formula & system & method & remark & result \\
\hline
a-In–Ga–Zn–O with cation ratio In:Ga:Zn = 3:1:1 & Zn atom (bonded to 6 O; 3.75 Å from the defect) at interstitial H (charge -1; as H on metal; nearest metals Zn at 1.7 Å, In at 1.8 Å, Zn at 2.8 Å, Ga at 3.1 Å and In at 3.2 Å) & r²SCAN & not checked against measurements; a learned potential made the glass; usually not the lowest form at this charge; without the cell's charged background, about 0.2 eV higher per unit of positive charge; with the core hole its sign may differ & initial-state Zn 1s core-level binding energy shift relative to the Zn average in the defect-free film -0.04 eV; ΔE$_{B}$(Zn 1s, initial state) with respect to the same site in the defect-free cell 0.07 eV \\
α-cristobalite SiO$_{2}$(101) surface with 4.9 single silanol groups per nm² & O atom (in CrHO3; bonded to Cr; one of 2 alike) of the adsorbed product of the step O-CrO2Cl* + H2O → O-CrO2(OH)* + HCl (earlier: CrO2Cl2 binds at O-H and loses Cl as HCl), coverage 0.61 per nm² & r2SCAN+rVV10 & the product may have lower forms & interatomic distance between bonded O and Cr atoms 1.56 Å; z − z(top heavy atom of the adsorbate-free surface) 2.7 Å \\